Computed values

In5 Te6 (C2/m), (001) facet by r2SCAN+rVV10 => electron work function 4.28 eV
P1 Ti3 (P4$_{2}$/n), (001) facet by r2SCAN => electron work function 3.87 eV
Al7 Cu2 Y3 (R-3m), (01-15) facet by r2SCAN => electron work function 3.65 eV
V5GaC2 (Immm), (103) surface by r2SCAN+rVV10 => electron work function 5.01 eV
Hg2 Pm1 Te1 (Cmcm), (131) facet by r2SCAN+rVV10 => electron work function 3.52 eV
nickel, (110) facet by r2SCAN => electron work function 4.48 eV; vs observed: work function = 5.04 eV (fcc, single crystal, (110) face, photoemission)
Ag1 Sr3 Zn1 (P2$_{1}$/m), (100) facet by r2SCAN => electron work function 2.67 eV
rock-salt NbC (Fm-3m), (100) surface by r2SCAN => electron work function 3.65 eV; vs observed: NbC (Fm-3m): work function = 3.8 eV
Nd2 Pt8 Si1 (Amm2), (140) facet by r2SCAN => electron work function 4.51 eV
Cu (Fm-3m), (100) surface by r2SCAN+rVV10 => electron work function 4.65 eV; vs observed: work function = 4.59 eV (fcc, single crystal, (100) face, photoemission)
Ga2 Ni3 Zr1 (P6$_{3}$/mmc), (0001) facet by r2SCAN => electron work function 4.41 eV
Ru4 Si1 Ti3 (R-3m), (01-18) facet by r2SCAN => electron work function 4.53 eV